Computed values

formula, space group, case, functional, result
Y4AuTeS2, P2/m, -, r2SCAN meta-GGA, Y-4d N(EF) per eV per Y atom 0.73; Au-5d N(EF) per eV per Au atom 0.050; Te-5s N(EF) per eV per Te atom 0.006; Te-5p N(EF) per eV per Te atom 0.096; S-3p N(EF) per eV per S atom 0.073
F3Mn2O, No. 74, -, r2SCAN+U, hole effective mass along [001] 1.1 mₑ; hole eff. mass (b direction) 4.1 mₑ; mh* (∥ a) 4.7 mₑ
Al3B4O12Sr, No. 155, -, r2SCAN meta-GGA, rigidity modulus 80.8 GPa; E 210 GPa; Poisson's ratio 0.30; crystal density 3.58 g/cm^3; bulk modulus 167 GPa; elastic anisotropy index Aᵁ 0.61
Hf2NiSb, P21/m, 121Sb Mössbauer spectrum, r2SCAN meta-GGA, Sb isomer shift relative to InSb 2.43 mm/s; quadrupole coupling eQV_zz at the Sb site 0.56 mm/s; Vzz at the Sb nucleus -1.27 ×10²¹ V/m²; electric field gradient asymmetry η at the antimony nucleus 0.11
CaCl5NaRb2, No. 63, -, r2SCAN+rVV10, density of states effective mass for electrons 0.52 mₑ; effective density of states in the conduction band at 300 K 9.3e+18 per cm³; energy of the next conduction band above the lowest one 0.10 eV; hole effective mass mp* 1.9 mₑ; hole density-of-states effective mass 2.3 mₑ; effective density of states at the valence band edge at 300 K 8.5e+19 per cm³
C11H13ClN2O, P-1, -, r2SCAN+rVV10, compression modulus 15 GPa
As3NiSr2Zn2, No. 194, -, r2SCAN meta-GGA, Vzz at the Sr nucleus -2.39 ×10²¹ V/m²; electric field gradient asymmetry η at the strontium nucleus 0.00; magnitude of the Sr quadrupole coupling constant 17.7 MHz; max. NQR freq. (Sr) 2.94 MHz; Vzz at the Ni nucleus 0.34 ×10²¹ V/m²; electric field gradient asymmetry η at the nickel nucleus 0.00
C14H11N3O2S, No. 2, -, r2SCAN+rVV10 shifted to the HSE06 gap, "lowest photon energy with direct absorption coefficient α_dir ≥ 1 μm⁻¹ 2.79 eV; calculated absorption onset energy minus bandgap 0.03 eV; lowest photon energy with direct absorption coefficient α_dir ≥ 10 μm⁻¹ 3.57 eV; direct contribution to the absorption coefficient at 589 nm 0.00 per μm; ideal solar cell efficiency η (thickness L = 0.5 μm, direct absorption) 6.3 %"